First-principles data

Task: estimate the HSE06@PBE result for Na2S (P63/mmc).
Answer: calculated E<sub>g</sub> (direct) 2.590 eV